Simulation summary

compound  symmetry  system  theory  remark  result
Ca2GaSi  Amm2  -  optB88-vdW  -  N(E) within ~0.2 eV of E_F 0.320 states/eV per atom; Fermi velocity averaged over the Fermi surface 4.077 10⁵ m/s
rhombohedral BaZn3Si  #160  lattice parameters set to BaAu3Si values  PBEsol  doubtful  N(E) within ~0.2 eV of E_F 0.591 states/eV per atom
hexagonal LaZrNi4Ga2  #187  -  PBEsol  -  N(E) within ~0.2 eV of E_F 0.744 states/eV per atom; polycrystalline shear modulus in the Voigt-Reuss-Hill approximation 38.55 GPa; VRH-averaged elastic modulus E 104.3 GPa; c11 200.8 GPa; c12 113.5 GPa; c13 78.48 GPa
tetragonal Mg2ScSn  #123  -  SG4  -  N(E) within ~0.2 eV of E_F 0.373 states/eV per atom; Fermi velocity averaged over the Fermi surface 6.452 10⁵ m/s
cubic NbGe  #198  -  HSE06  -  N(E) within ~0.2 eV of E_F 0.315 states/eV per atom
CuSnPTe  R3m  -  vdW-DF-cx  -  N(E) within ~0.2 eV of E_F 0.252 states/eV per atom; Fermi velocity averaged over the Fermi surface 4.192 10⁵ m/s
AgTaW2Mo4  P4/mmm  -  rSCAN  -  N(E) within ~0.2 eV of E_F 0.660 states/eV per atom
tetragonal Hf4CoAl  #97  -  mBEEF  -  N(E) within ~0.2 eV of E_F 0.946 states/eV per atom
cubic MgZr2In  #225  -  SCAN  -  N(E) within ~0.2 eV of E_F 0.806 states/eV per atom; Fermi velocity averaged over the Fermi surface 2.982 10⁵ m/s
hexagonal Ca2Cu2SiGe  #187  -  r2SCAN  doubtful: it relaxed to a cell whose proportions differ from the given one's by over 8%  N(E) within ~0.2 eV of E_F 0.718 states/eV per atom
monoclinic Sc2Te3  #15  -  WC  -  N(E) within ~0.2 eV of E_F 0.041 states/eV per atom
tetragonal CaZn2Al2  #139  -  WC  -  N(E) within ~0.2 eV of E_F 0.359 states/eV per atom
rhombohedral InGa3AsSb3  #160  -  LDA  -  N(E) within ~0.2 eV of E_F 0.068 states/eV per atom
tetragonal SrCdZnSi2  #119  -  LDA  -  N(E) within ~0.2 eV of E_F 0.209 states/eV per atom
tetragonal ZrHfRu2  #123  -  PBEsol  -  N(E) within ~0.2 eV of E_F 0.267 states/eV per atom; Fermi velocity averaged over the Fermi surface 5.312 10⁵ m/s; polycrystalline shear modulus in the Voigt-Reuss-Hill approximation 95.51 GPa; VRH-averaged elastic modulus E 248.2 GPa; c11 381.0 GPa; c12 118.5 GPa
AgRuAu2  I-4m2  -  LDA (VWN)  -  N(E) within ~0.2 eV of E_F 1.157 states/eV per atom; Fermi velocity averaged over the Fermi surface 2.153 10⁵ m/s; electron spin polarization in an energy window around E_F -44.53 %; largest local spin magnetic moment μ_spin 1.262 Bohr magnetons
tetragonal FeRh4Ge3  #123  -  PBEsol+SOC  -  N(E) within ~0.2 eV of E_F 0.901 states/eV per atom; largest local spin magnetic moment μ_spin 2.986 Bohr magnetons; maximum absolute site-resolved orbital moment m_orb 0.063 Bohr magnetons
hexagonal MgLu2N  #194  -  PBEsol  -  N(E) within ~0.2 eV of E_F 0.926 states/eV per atom
orthorhombic Mg2Ni4AsP3  #38  +3.6% [100]/[001] shear strain  PBEsol  -  N(E) within ~0.2 eV of E_F 0.427 states/eV per atom; E_strain 1.700 meV atom⁻¹; shear stress component 1.123 GPa
WCo3Si4  R3  -  vdW-DF3-opt2  -  N(E) within ~0.2 eV of E_F 0.727 states/eV per atom
orthorhombic GaTeS  #63  P = 4.5 GPa  LDA  -  N(E) within ~0.2 eV of E_F 0.307 states/eV per atom
trigonal MgLaNi2P2  #164  -  N12  -  N(E) within ~0.2 eV of E_F 0.457 states/eV per atom
tetragonal ZrInZn2  #119  -  WC  -  N(E) within ~0.2 eV of E_F 0.765 states/eV per atom; Fermi velocity averaged over the Fermi surface 4.369 10⁵ m/s
hexagonal SrAgSi  #194  -  LDA  -  N(E) within ~0.2 eV of E_F 0.849 states/eV per atom